## gas-phase protolysis Ta((CH3)3CN)(N(CH3)2)3 + HI → Ta((CH3)3CN)(N(CH3)2)2I + HN(CH3)2
PW6B95-D3(BJ)//ωB97X-D3(BJ) results
remark: the same calculation in ωB97M-V missed its lab check on transition metals' reaction enthalpies
reaction enthalpy at 298 K: -91.4 kJ/mol

## nickel monoaluminide (No. 221), randomly distributed Sb_Al substitutional defects, c = 2.8/100 per lattice site, or 6% relative to Al sites only
DFT-PBEsol results
typical distance from Sb to the nearest Sb: 4.50 Å
typical distance from Sb to the nearest Al: 2.90 Å
typical distance from Sb to the nearest Ni: 2.54 Å
typical distance from Al to the nearest Al: 2.83 Å
typical distance from Al to the nearest Ni: 2.46 Å
typical distance from Ni to the nearest Ni: 2.83 Å

## the product complex of the gas-phase protolysis NiCp2 + PH3 → Ni(PH2)Cp + CpH, triplet
PBE0-D3(BJ)//ωB97X-D3(BJ) results
remark: not checked against measurements
enthalpy at 298 K relative to the separated reactants: 69.9 kJ/mol

## Si-terminated tetragonal WSi2(112) with one W atom 3.1 Å below the surface replaced by Zr
RPBE on rescaled rev-vdW-DF2 geometries results
remark: the same calculation in rev-vdW-DF2 missed its lab check on pure metals
substitution energy (Zr taken from solid Zr, W returned to solid W): 0.05 eV
segregation energy (from the like site 5.1 Å deep, negative if this site is favored): -0.34 eV

## wurtzite GaN (P63mc), Cd on Ga's site next to Zn on Ga's site, net spin 2 μB at charge 0 and 1 μB at charge -1
DD-r²SCAN results
remark: such values missed their lab check
effective phonon energy (charge 0, along the 0/-1 configuration coordinate): 28 meV
relaxation energy (charge -1, from the geometry of charge 0): 0.47 eV
Huang Rhys factor (charge -1, from the geometry of charge 0): 11
effective phonon energy (charge -1, along the 0/-1 configuration coordinate): 36 meV
emission width at 0 K (electron capture at charge 0): 0.38 eV

## single Ag adatom on 1.5% biaxially tensile-strained Cu(110)
r²SCAN+rVV10 results
distance to the nearest Cu atom (at the easiest hop's saddle): 2.46 Å
height above the clean surface's outermost atom (at the easiest hop's saddle): 1.37 Å
Bader charge (at the easiest hop's saddle): -0.03 e
magnitude of its Hirshfeld spin moment (at the easiest hop's saddle): 0.00 μB

## bare Mo2N(001) in its β phase, ordered monolayer of the thiol C18H38S (R-SH → RS* + ½ H2, R = octadecyl), coverage 5.54 molecules nm⁻², 1 per surface cell
rev-vdW-DF2 results
remark: this kind of calculation missed its lab check; r2SCAN+rVV10's magnetism here may be an artefact
monolayer thickness (from the uncoated surface's top atom to the molecules', not counting H): 23.0 Å

## MoO2Cl2(ads) on NH-precovered Mo(321) with a NH areal density of 12.6 × 10^14 cm⁻², surface cell area 1.11 nm²
rev-vdW-DF2 results
remark: a bond is so stretched that an adsorbate may be little more than its pieces; it may split as it lands
net Bader charge on the adsorbate: -1.29 e
work function change on adsorption: 1.14 eV
highest harmonic wavenumber of the adsorbate: 903 cm-1

## aluminum nitride, iridium on the aluminum site, μ_tot(q = +1) = 1 μB, μ_tot(q = 0) = 2 μB
HISS results
remark: such values missed their lab check
relaxation energy (charge +1, from the geometry of charge 0): 0.77 eV
Huang Rhys factor (charge +1, from the geometry of charge 0): 13
effective phonon energy (charge +1, along the +1/0 configuration coordinate): 51 meV
relaxation energy (charge 0, from the geometry of charge +1): 0.80 eV
Huang Rhys factor (charge 0, from the geometry of charge +1): 14
effective phonon energy (charge 0, along the +1/0 configuration coordinate): 51 meV

## gas-phase abstraction Cu(P(CH3)3)(acac) + NH2 → Cu(CH3C(O)CHC(CH2)O)(P(CH3)3) + NH3, acac: acetylacetonate
PBE0-D3(BJ)//ωB97X-D3(BJ) results
remark: the same calculation in ωB97M-V missed its lab check on transition metals' reaction enthalpies
reaction enthalpy at 298 K: -54.9 kJ/mol

## SiHBr3* → SiHBr2* + Br* step on ZrSi2(021) with Si termination and axes c < a < b
r²SCAN+rVV10//rev-vdW-DF2 results
remark: not checked against measurements
reaction energy (each species adsorbed separately): -1.90 eV

## a-Sn-Zn-O (Sn:Zn = 1:1) containing an H_i defect, averaged over sites
DFT-r2SCAN results
remark: a learned potential made the glass; not checked against measurements; in r2SCAN it would probably ionise first at some sites
lowest single-hop barrier (charge -1, H moves among the metals): 0.91 eV